DFT results

Compound	Space group	Functional	Energy of formation [eV per atom]
Ca3YSc2Pt6	C2	r²SCAN	-1.09